## LiIn2BiSeS (space group Imm2, orthorhombic)
HSE06 results
energy of mixing ΔE_mix (reference states: LiIn2BiSe2 and LiIn2BiS2, both in space group I-4m2): 1.906 meV atom⁻¹